Calculated properties

compound & case & theory & remark & work function of the uncoated surface [eV] \\
\hline
unmodified copper (111) & ordered monolayer of the phosphonic acid C18H39O3P (R-PO(OH)2 → RPO3H* + ½ H2, R = octadecyl), areal density 3.64 nm⁻², 1-molecule supercell & optB88-vdW on rev-vdW-DF2 geometries & not checked against measurements; noisy by about 0.05 eV & 5.10 \\